Computed values

compound & symmetry & functional & HSE06 bulk modulus [GPa] & elastic shear modulus μ at the HSE06 level [GPa] & HSE06 Young's modulus [GPa] \\
\hline
Al3TaN4 & P63/mmc & HSE & 305 & 249 & 588 \\
HfZr2N4 & I-42d & HSE & 215 & 126 & 317 \\